Fe3Ni2 [Pmna], (100) surface, 8.0 Å film by hybrid DFT (HSE06) (remark: doubtful: the cells may be in different spin or electronic states, so their differences needn't come from the stated change) → vacuum work function 4.55 eV
La2BiS [R-3m], (10-10) surface, 7.6 Å film by DFT (r2SCAN) → average nearest-neighbor distance 2.949 Å, height difference between the highest and lowest nuclei in the film 7.248 Å, shortest interatomic distance 2.765 Å
Al3Ta2 (1 0 0) surface [Fdd2, no. 43], 6.8-Å-thick slab by DFT (r2SCAN) → vacuum work function 4.20 eV
Al2Au5Zn2 (0 1 0) surface [C2/m, no. 12], 6.5-Å-thick slab by hybrid DFT (HSE06) → calculated band-gap energy 0.00 eV